Simulation summary

Q: What does DFT (r2SCAN) give for a neutral N-site vacancy in Sr3CrN3 [P63/m, No. 176]?
A: The change of the net moment by a vacancy is 1 μB.

Task: estimate the DFT (r2SCAN) result for a neutral N-site vacancy in Zr15N16 [P-1, No. 2].
Answer: change of the net moment by a vacancy 0.00 μB

Q: What does r2SCAN+rVV10 give for a neutral Se-site vacancy in MgHgZn2Se4 [I-4, No. 82]?
A: The change of the net moment by a vacancy is 0.00 μB.

Q: What does DFT (r2SCAN) give for a neutral O vacancy in LiHgAsO4 [Cmcm]?
A: The change of the net moment by a vacancy is 0.00 μB.

Q: What does DFT (r2SCAN) give for a neutral Ga-site vacancy in TiVGaC [P63mc, No. 186]?
A: The change of the net moment by a vacancy is 0.80 μB.

Q: What does r2SCAN+rVV10 give for a neutral Cu-site vacancy in BaDyCuTe3 [Cmcm, No. 63] (remark: 4f moments left out)?
A: The change of the net moment by a vacancy is 0.00 μB.

Task: estimate the r2SCAN+rVV10 result for a neutral Te-site vacancy in Ag2SnTe3 [Imm2, No. 44].
Answer: change of the net moment by a vacancy 0.00 μB

Task: estimate the DFT (r2SCAN) result for a neutral Sr-site vacancy in Sr3Cu4Ag4 [Immm, No. 71].
Answer: change of the net moment by a vacancy 0.00 μB

Task: estimate the DFT (r2SCAN) result for a neutral Cu-site vacancy in CuAlTeS [Cc, No. 9].
Answer: change of the net moment by a vacancy 0.00 μB

Task: estimate the DFT (r2SCAN) result for a neutral O-site vacancy in Li2HfMoO6 [R3, No. 146].
Answer: change of the net moment by a vacancy 2 μB

Q: What does DFT (r2SCAN) give for a neutral O-site vacancy in cubic spinel CdIn2O4?
A: The change of the net moment by a vacancy is 0.00 μB.

Q: What does DFT (r2SCAN) give for a neutral Al-site vacancy in Sc2AlSe [Cmcm, No. 63]?
A: The change of the net moment by a vacancy is 0.00 μB.

Q: What does r2SCAN+rVV10 give for a neutral Hg-site vacancy in Hg2CdTe2S [Cmc21, No. 36]?
A: The change of the net moment by a vacancy is 0.00 μB.

Q: What does DFT (r2SCAN) give for a neutral N-site vacancy in Ca7Ge3N2 [I4/mmm, No. 139]?
A: The change of the net moment by a vacancy is 0.44 μB.

Q: What does hybrid DFT (HSE06) give for a neutral O-site vacancy in monoclinic Li2SnO3?
A: The change of the net moment by a vacancy is 0.00 μB.

Q: What does DFT (PBEsol) give for a neutral O-site vacancy in MgIrO4 [P2/c, No. 13]?
A: The change of the net moment by a vacancy is 0.29 μB.